Within ωB97M-V/SMD//B3LYP-D4, the first intermediate in the aqueous cleavage of the Si-N bond of SiH(NH2)2-NHSiH3 (a cluster model of hydrogen-rich nitride or polysilazane) by OH⁻ (3 further explicit waters, etchant at 1 mol/L, associative path; at this point: adduct) is found to have a Si-N Wiberg bond order (bond to the leaving group) of 0.69, an intrinsic atomic orbital (IAO) charge on the Si center of 1.50 e, a leaving-nitrogen IAO charge of -1.18 e and a WBI(Si–O, new bond) of 0.49.